Calculated properties

PBEsol predicts that the Rh_2 cluster on α-cristobalite SiO$_{2}$(101) (2.4 OSiMe3/nm², 2.4 OH/nm²) (lowest form found, unreacted with the surface) (remark: the same calculation in r2SCAN+rVV10 missed its lab check; may include a change of the surface itself; an atom lies within the surface; rests on an intact structure that is metastable against reacting with the surface; a cluster changed between flat and heaped in this method; the flat form isn't level) has an energy per metal atom referenced to the bulk phase of the metal of 3.48 eV and an energy released per atom on forming the adsorbed cluster from free gas-phase atoms (positive if exothermic) of 3.19 eV.